Calculated properties

r²SCAN+rVV10 run on BaMnC [P4/nmm] finished: bare plasma frequency ωpl = 2.26 eV, rms Fermi velocity ⟨v_F²⟩^(1/2) = 3.69 ×10⁵ m/s, resistivity–mean free path product (ρλ) = 37.6 ×10⁻¹⁶ Ω m², plasma frequency along the direction where it is lowest = 0.79 eV, highest plasma frequency ωp in any direction = 2.71 eV, ρ0λ along the best axis = 26.4 ×10⁻¹⁶ Ω m²
r2SCAN meta-GGA run on Ca3FeN3 [P6_3/m] finished: bare plasma frequency ωpl = 0.80 eV, rms Fermi velocity ⟨v_F²⟩^(1/2) = 1.61 ×10⁵ m/s, resistivity–mean free path product (ρλ) = 158 ×10⁻¹⁶ Ω m², plasma frequency along the direction where it is lowest = 0.42 eV, highest plasma frequency ωp in any direction = 0.94 eV, ρ0λ along the best axis = 131 ×10⁻¹⁶ Ω m²
r2SCAN meta-GGA run on YbMgPd [Pnma] finished: bare plasma frequency ωpl = 3.46 eV, rms Fermi velocity ⟨v_F²⟩^(1/2) = 3.79 ×10⁵ m/s, resistivity–mean free path product (ρλ) = 16.8 ×10⁻¹⁶ Ω m², plasma frequency along the direction where it is lowest = 2.99 eV, highest plasma frequency ωp in any direction = 3.79 eV, ρ0λ along the best axis = 13.8 ×10⁻¹⁶ Ω m²
r2SCAN meta-GGA run on FeNiPtCu [I-4m2] finished: bare plasma frequency ωpl = 6.07 eV, rms Fermi velocity ⟨v_F²⟩^(1/2) = 6.36 ×10⁵ m/s, resistivity–mean free path product (ρλ) = 9.72 ×10⁻¹⁶ Ω m², plasma frequency along the direction where it is lowest = 5.64 eV, highest plasma frequency ωp in any direction = 6.84 eV, ρ0λ along the best axis = 7.21 ×10⁻¹⁶ Ω m²
r2SCAN meta-GGA run on Ti3Ni12Zn [P4/mmm] finished: bare plasma frequency ωpl = 2.31 eV, rms Fermi velocity ⟨v_F²⟩^(1/2) = 2.69 ×10⁵ m/s, resistivity–mean free path product (ρλ) = 30.9 ×10⁻¹⁶ Ω m², plasma frequency along the direction where it is lowest = 1.48 eV, highest plasma frequency ωp in any direction = 2.63 eV, ρ0λ along the best axis = 23.0 ×10⁻¹⁶ Ω m²
r2SCAN meta-GGA run on FeNi6Rh [P-6m2] finished: bare plasma frequency ωpl = 5.28 eV, rms Fermi velocity ⟨v_F²⟩^(1/2) = 3.61 ×10⁵ m/s, resistivity–mean free path product (ρλ) = 9.15 ×10⁻¹⁶ Ω m², plasma frequency along the direction where it is lowest = 5.07 eV, highest plasma frequency ωp in any direction = 5.38 eV, ρ0λ along the best axis = 8.92 ×10⁻¹⁶ Ω m²
r2SCAN meta-GGA run on YPdPt4 [P-6m2] finished: bare plasma frequency ωpl = 4.95 eV, rms Fermi velocity ⟨v_F²⟩^(1/2) = 5.14 ×10⁵ m/s, resistivity–mean free path product (ρλ) = 11.0 ×10⁻¹⁶ Ω m², plasma frequency along the direction where it is lowest = 4.43 eV, highest plasma frequency ωp in any direction = 5.85 eV, ρ0λ along the best axis = 7.43 ×10⁻¹⁶ Ω m²
r2SCAN meta-GGA run on Ti4VPd [C2/m] finished: bare plasma frequency ωpl = 2.90 eV, rms Fermi velocity ⟨v_F²⟩^(1/2) = 2.90 ×10⁵ m/s, resistivity–mean free path product (ρλ) = 18.1 ×10⁻¹⁶ Ω m², plasma frequency along the direction where it is lowest = 2.37 eV, highest plasma frequency ωp in any direction = 3.33 eV, ρ0λ along the best axis = 14.2 ×10⁻¹⁶ Ω m²
r2SCAN meta-GGA run on Y3RhIrPtZn3 [P-6] finished: bare plasma frequency ωpl = 3.71 eV, rms Fermi velocity ⟨v_F²⟩^(1/2) = 4.17 ×10⁵ m/s, resistivity–mean free path product (ρλ) = 16.2 ×10⁻¹⁶ Ω m², plasma frequency along the direction where it is lowest = 3.54 eV, highest plasma frequency ωp in any direction = 4.03 eV, ρ0λ along the best axis = 12.7 ×10⁻¹⁶ Ω m²
r2SCAN meta-GGA run on ScRhAs [P-62m] finished: bare plasma frequency ωpl = 2.89 eV, rms Fermi velocity ⟨v_F²⟩^(1/2) = 2.89 ×10⁵ m/s, resistivity–mean free path product (ρλ) = 18.6 ×10⁻¹⁶ Ω m², plasma frequency along the direction where it is lowest = 2.22 eV, highest plasma frequency ωp in any direction = 3.90 eV, ρ0λ along the best axis = 12.2 ×10⁻¹⁶ Ω m²
r2SCAN meta-GGA run on Ni5Ir [Cm] finished: bare plasma frequency ωpl = 4.57 eV, rms Fermi velocity ⟨v_F²⟩^(1/2) = 2.60 ×10⁵ m/s, resistivity–mean free path product (ρλ) = 7.70 ×10⁻¹⁶ Ω m², plasma frequency along the direction where it is lowest = 3.44 eV, highest plasma frequency ωp in any direction = 5.71 eV, ρ0λ along the best axis = 5.03 ×10⁻¹⁶ Ω m²
r²SCAN+rVV10 run on SnBi3Sb4 [Amm2] finished: bare plasma frequency ωpl = 4.97 eV, rms Fermi velocity ⟨v_F²⟩^(1/2) = 8.84 ×10⁵ m/s, resistivity–mean free path product (ρλ) = 20.3 ×10⁻¹⁶ Ω m², plasma frequency along the direction where it is lowest = 2.36 eV, highest plasma frequency ωp in any direction = 7.62 eV, ρ0λ along the best axis = 10.0 ×10⁻¹⁶ Ω m²